Computed values

Calculations on zirconium incorporated on the silicon sublattice next to an oxygen monovacancy in α-quartz silica (net spin 0 μB at charge +2 and 1 μB at charge +1, in a metastable form at charge +2) with r2SCAN meta-GGA (remark: one charge is never the lowest (negative U); one vibration describes it poorly; such barriers missed their lab check, and real ones can be far lower) yield a classical hole-capture energy barrier from the crossing of the configuration-coordinate curves, initial charge +1 of 0.23 eV. With HISS, we obtain for F on O's site next to a vacancy of In in bixbyite In2O3 in Ia-3 (on the In site with 6 O neighbours at a mean 2.19 Å, net spin 1 μB at charge -1 and 0 μB at charge -2) (remark: one charge is never the lowest (negative U); such barriers missed their lab check, and real ones can be far lower) a classical activation energy for electron capture at charge -1, from the CC diagram of 0.00 eV and an electron capture barrier from Marcus theory (initial charge state -1) of 0.00 eV. With DD-r2SCAN, we obtain for tin incorporated on the hafnium sublattice next to tantalum incorporated on the hafnium sublattice in baddeleyite-type hafnium oxide (net spin 0 μB at charge -1 and 1 μB at charge -2, in a metastable form at charge -1) (remark: such barriers missed their lab check, and real ones can be far lower) a classical activation energy for electron capture at charge -1, from the CC diagram of 0.03 eV and an electron capture barrier from Marcus theory (initial charge state -1) of 0.03 eV. Calculations on Hf on Si's site next to interstitial O in beta-Si3N4 in P63/m (net spin 1 μB at charge -1 and 0 μB at charge -2, in a metastable form at charge -2) with HISS (remark: one charge is never the lowest (negative U); such barriers missed their lab check, and real ones can be far lower) yield a classical activation energy for electron capture at charge -1, from the CC diagram of 0.62 eV, an electron capture barrier from Marcus theory (initial charge state -1) of 0.92 eV and a Marcus barrier height for hole trapping at the defect with charge -2 of 0.27 eV. Calculations on boron incorporated on the gallium sublattice next to lithium incorporated on the gallium sublattice in GaN (gallium nitride) (net spin 1 μB at charge +1 and 0 μB at charge 0, in a metastable form at charge +1) with r2SCAN meta-GGA (remark: the same atoms are lower as another defect; the spin is unsure; one charge would lose its carrier to a band; such barriers missed their lab check, and real ones can be far lower) yield a classical hole-capture energy barrier from the crossing of the configuration-coordinate curves, initial charge 0 of 0.10 eV. Calculations on C on O's site next to interstitial H in α-Al2O3 in R-3c (net spin 1 μB at charge +2 and 0 μB at charge +1, in a metastable form at charge +2) with r2SCAN meta-GGA (remark: one charge is never the lowest (negative U); such barriers missed their lab check, and real ones can be far lower) yield a classical activation energy for electron capture at charge +2, from the CC diagram of 2.35 eV, a classical hole-capture energy barrier from the crossing of the configuration-coordinate curves, initial charge +1 of 0.04 eV and a Marcus barrier height for hole trapping at the defect with charge +1 of 0.05 eV. With r2SCAN meta-GGA, we obtain for germanium incorporated on the silicon sublattice next to a silicon monovacancy in 4H-silicon carbide in P6_3mc (on the hexagonal site of Si and the hexagonal site of Si, net spin 2 μB at charge 0 and 3 μB at charge -1, in a metastable form at charge 0) (remark: the same atoms are lower as another defect; may be a broken-symmetry spin state; the pair isn't bound at some charges; such barriers missed their lab check, and real ones can be far lower) a classical hole-capture energy barrier from the crossing of the configuration-coordinate curves, initial charge -1 of 0.53 eV and a Marcus barrier height for hole trapping at the defect with charge -1 of 0.50 eV. Calculations on C on O's site next to a vacancy of O in β-Ga2O3 in C2/m (on the O site with 3 Ga neighbours at a mean 1.91 Å and the O site with 4 Ga neighbours at a mean 2.01 Å, net spin 0 μB at charge 0 and 1 μB at charge -1) with HSE06 hybrid DFT (remark: one charge is never the lowest (negative U); one vibration describes it poorly; the host also self-traps holes; such barriers missed their lab check, and real ones can be far lower) yield a classical hole-capture energy barrier from the crossing of the configuration-coordinate curves, initial charge -1 of 2.15 eV. Calculations on substitutional gold next to a lithium interstitial in Si (silicon) (net spin 3 μB at charge +1 and 2 μB at charge 0) with HSE06 hybrid DFT (remark: the spin is unsure; from an extrapolated curve; such barriers missed their lab check, and real ones can be far lower) yield a classical activation energy for electron capture at charge +1, from the CC diagram of 1.51 eV. Calculations on magnesium incorporated on the hafnium sublattice next to an oxygen monovacancy in HfZrO4 (HZO) in Pc (on the O site with 2 Hf + 1 Zr neighbours at a mean 2.11 Å, net spin 1 μB at charge +1 and 0 μB at charge 0) with HISS (remark: one charge is never the lowest (negative U); the host also self-traps holes; such barriers missed their lab check, and real ones can be far lower) yield a classical hole-capture energy barrier from the crossing of the configuration-coordinate curves, initial charge 0 of 0.01 eV and a Marcus barrier height for hole trapping at the defect with charge 0 of 0.01 eV. Calculations on a titanium monovacancy in rutile titanium dioxide in P4_2/mnm (net spin 0 μB at charge -2 and 1 μB at charge -3, in a metastable form at charge -3) with DD-r2SCAN (remark: one charge is never the lowest (negative U); the carrier moves to other atoms on the way, and a lower barrier may exist; depends on the cell's size; such barriers missed their lab check, and real ones can be far lower) yield a classical activation energy for electron capture at charge -2, from the CC diagram of 0.00 eV and an electron capture barrier from Marcus theory (initial charge state -2) of 0.01 eV. With HISS, we obtain for germanium incorporated on the zinc sublattice in cubic zinc sulfide (net spin 0 μB at charge +2 and 1 μB at charge +1) (remark: from an extrapolated curve; such barriers missed their lab check, and real ones can be far lower) a classical activation energy for electron capture at charge +2, from the CC diagram of 0.36 eV. Calculations on copper incorporated on the titanium sublattice in tetragonal strontium titanate (net spin 0 μB at charge +1 and 1 μB at charge 0) with HISS (remark: a lower electronic state was found; depends on the cell's size; may include a distortion of the host itself; such barriers missed their lab check, and real ones can be far lower) yield a classical activation energy for electron capture at charge +1, from the CC diagram of 0.51 eV, an electron capture barrier from Marcus theory (initial charge state +1) of 0.57 eV, a classical hole-capture energy barrier from the crossing of the configuration-coordinate curves, initial charge 0 of 0.06 eV and a Marcus barrier height for hole trapping at the defect with charge 0 of 0.07 eV. Calculations on Cu on Ga's site in zinc-blende GaP in F-43m (net spin 2 μB at charge 0 and 1 μB at charge -1) with HISS (remark: from an extrapolated curve; such barriers missed their lab check, and real ones can be far lower) yield a classical hole-capture energy barrier from the crossing of the configuration-coordinate curves, initial charge -1 of 0.13 eV. Calculations on technetium incorporated on the cadmium sublattice in CdTe (cadmium telluride) (net spin 4 μB at charge +1 and 5 μB at charge 0) with r2SCAN meta-GGA (remark: the spin is unsure; such barriers missed their lab check, and real ones can be far lower) yield a classical activation energy for electron capture at charge +1, from the CC diagram of 0.41 eV. With r2SCAN meta-GGA, we obtain for a carbon interstitial in m-zirconia (net spin 1 μB at charge +3 and 0 μB at charge +2, in a metastable form at charge +3) (remark: one charge is never the lowest (negative U); such barriers missed their lab check, and real ones can be far lower) a classical activation energy for electron capture at charge +3, from the CC diagram of 0.96 eV.